gaseous Co(iPr-amd)2, iPr-amd: N,N'-diisopropylacetamidinate
functional: PBE0-D3(BJ)
shortest Co-N distance (centre to ligand): 2.011 Å
longest Co-N distance (centre to ligand): 2.016 Å
intrinsic atomic orbital charge on the central Co: 1.19 e
Bader charge on the central Co: 1.22 e